With GGA-PBEsol, we obtain for the band of the scissor of SiH2 bonded to two Si (one mode per cell) at the reacting site before the step H* + H* → H2(g) (with both atoms from the first of two neighbouring top atoms that aren't dimerised (SiH-H and GeH-H); each site atom also has an outer H) on H-capped (001) face of silicon with 2×1 periodicity (2.4 nm² cell) a band position (harmonic approximation) of 852 cm^-1.

Calculations on the band of the antisymmetric C-H stretch of CH3 bonded to N (the lower in wavenumber of 2 such; one mode per cell) at the reacting site after the step O-H* + SiMe2(NMe2)2 → O-SiMe(NMe2)2* + CH4 on SiO2 (amorphous, surface OH: 4.1 nm⁻²) (1.5 nm² cell) with rev-vdW-DF2 (remark: such values missed their lab check in r2SCAN+rVV10; one small patch, and a learned potential made the glass; the product may have lower forms) yield a band position (harmonic approximation) of 2966 cm^-1.